First-principles data

Q: What does PBEsol give for Rh7Ir (space group Fm-3m, cubic)?
A: The formation energy is -0.01 eV/atom.

Q: What does rev-vdW-DF2 give for CdMg2GeS4 (space group Cm, monoclinic)?
A: The formation energy is -1.03 eV/atom.

Task: estimate the HSE06 result for BaSrTe2 (space group P4/mmm).
Answer: formation energy -1.98 eV/atom

Q: What does r2SCAN+D3(BJ) give for C6H5BrN2 (space group P-1)?
A: The formation energy is -0.06 eV/atom.